According to r2SCAN+rVV10, the InP(110)/CuGaTe2(110) heterojunction has a band offset VBM(InP) − VBM(CuGaTe2) of -0.87 eV.

At the r2SCAN+rVV10 level, Ta2Se/monolayer PtS2 shows a work of separation without relaxation of 0.359 J/m^2, an interlayer spacing at the contact of 3.176 Å, a WF of the contact of 3.802 eV and a shift of the vacuum level caused by the 2D overlayer of 0.957 eV.